DFT results

With DFT-LDA, we obtain for Ga₆In₆TeS₂Se₉ in P31m (remark: doubtful: it includes the strain energy of another functional's geometry) an energy of mixing from In2Ga2SSe3 and In2Ga2TeSe3 in the P3m1 structure of -5.154 meV/atom.